DFT results

According to PET-MAD-S 1.6 (machine-learned potential), Ba2La2Cu2Se3S3 in Pm (1 + 1 superlattice) has a formation enthalpy of -1.92 eV per atom.
At the vdW-DF-C09 level, L11 PtAg in R-3m shows a formation enthalpy of -0.05 eV per atom.
At the r2SCAN meta-GGA level, BaEuZn4Si3Ge in Amm2 (1 + 1 superlattice) shows a formation enthalpy of -0.39 eV per atom.
According to r2SCAN+D3(BJ), TiSnSe2S2 in Cm (1 + 1 superlattice) has a formation enthalpy of -0.90 eV per atom.
According to HSE06 hybrid DFT, Cu2TlInSe4 in P2221 (2 + 2 superlattice) (remark: doubtful: it includes the strain energy of another functional's geometry) has a formation enthalpy of -0.46 eV per atom.
At the GGA-PBEsol level, Nb3V3Ru2 in C2/m (2 + 2 superlattice) shows a formation enthalpy of -0.19 eV per atom.
At the HSE06 hybrid DFT level, SrPtSnSiGe in P4mm (1 + 1 superlattice) shows a formation enthalpy of -0.65 eV per atom.
At the r2SCAN meta-GGA level, Ti2Ni2SiGe in P21/m (2 + 2 superlattice) shows a formation enthalpy of -0.79 eV per atom.